crystal; space group; system; theory; remark; result
La4Ga6O15; No. 46; (2 1 0) slab; r²SCAN; -; γ_surf 1.25 J/m²
BiCu2O4; No. 88; (2 1 3) slab; r²SCAN+U+rVV10; may be polar; γ_surf 1.25 J/m²
Sc7HfW11SbO48; P1; -; r²SCAN; -; formation energy -2.73 eV/atom
Ni8Zn3Ga3Sn10; No. 160; (0001) slab, slab: large; r²SCAN; -; "r²SCAN ΔE_ads(H) -0.06 eV; energy of adsorption of CO (r²SCAN meta-GGA) -1.01 eV; E_ads(H) − E_ads(CO) (r²SCAN) 0.95 eV"
Ti4Nb2WSb; No. 139; -; r²SCAN; -; net magnetic moment μ 0.00 μ_B/atom
dinickel nitride (Ni2N); No. 136; -; r²SCAN; -; "density 7.61 g/cm³; energy above the convex hull of competing phases 222 meV per atom; E_coh 4.48 eV/atom; N(E_F) 1.00 per eV per atom"
La4InTe3; No. 221; (1 0 0) slab; RPBE; on the La2InTe side of (100), next to La; ΔE‡(N2* dissociation, RPBE) 0.70 eV
Pa2GeSe; No. 141; -; r²SCAN+rVV10; -; net magnetic moment μ 0.00 μ_B/atom
Ga2P2HCl; No. 11; -; r²SCAN+rVV10; -; "shear modulus μ 19 GPa; Young's modulus 47 GPa"
CuFe6Cr2Te6; No. 2; -; r²SCAN; -; "density 6.85 g/cm³; energy above the convex hull of competing phases 153 meV per atom; E_coh 3.57 eV/atom; N(E_F) 0.31 per eV per atom"
Mg2ZnTe3O12; No. 162; -; r²SCAN; -; atomic volume 11.4 A^3/atom
B3As2P; No. 36; -; HSE06+D3; -; formation energy -0.26 eV/atom
BaLa7As6S2; No. 47; -; r²SCAN+rVV10; -; "shear modulus μ 42 GPa; Young's modulus 104 GPa"
CaMgS2; No. 166; -; r²SCAN; -; formation energy -2.04 eV/atom
InZr2AsS2; No. 164; (0001) slab, slab: large; RPBE; -; CO adsorption energy using the revised PBE functional of Hammer, Hansen and Nørskov 0.02 eV
KC3ON4H; No. 15; -; PBE0; -; "theoretical E_g^dir 4.71 eV; density 1.96 g/cm³; energy above the convex hull of competing phases 46 meV per atom"